Computed values

C3 Ge5 (space group P4̄3m) was studied in LAK (remark: doubtful: it includes the strain energy of another functional's geometry), where its energy of mixing from C and Ge in the Fd-3m structure equals 612.2 meV/atom. Within GFN1-xTB (tight binding), C7 Ge1 (space group P4̄3m) is found to have an energy of mixing from C and Ge in the Fd-3m structure of 960.4 meV/atom. Within PBE, zinc-blende GeC is found to have an energy of mixing from C and Ge in the Fd-3m structure of 373.2 meV/atom. Within PET-OMat-S (machine-learned potential), GeC3 (space group P-4m2) (remark: doubtful: the cell and its end members may not have kept one structure) is found to have an energy of mixing from C and Ge in the Fd-3m structure of 829.4 meV/atom. Ge7C (space group P-43m) was studied in WC (remark: doubtful: it includes the strain energy of another functional's geometry), where its energy of mixing from C and Ge in the Fd-3m structure equals 303.6 meV/atom.